DFT results

Calculations on orthorhombic GeS2 (Fdd2) with DFT (r2SCAN) yield an ε_inf of 4.84.